r2SCAN gives an O atom (bonded to 1 In, 1 Ga and 1 Zn; to 2 In and 1 Ga without the defect; 2.09 Å from the defect) at an O vacancy holding two H (charge +2; as one H on metal and a hydroxyl; the missing O was bonded to 2 In and 1 Zn; nearest metals In at 2.1 Å, Zn at 2.1 Å, In at 2.2 Å, Ga at 2.9 Å and Zn at 3.4 Å) in a-InGaZnO4 obtained at a quenching rate of 3 K ps⁻¹ (remark: not checked against measurements; a learned potential made the glass; without the cell's charged background, about 0.2 eV higher per unit of positive charge; with the core hole its sign may differ) an O 1s BE shift (initial state only) vs. mean O BE of the defect-free film of 0.17 eV and an initial-state O 1s core-level shift (CLS) from the same atom's binding energy in the pristine structure of 0.29 eV.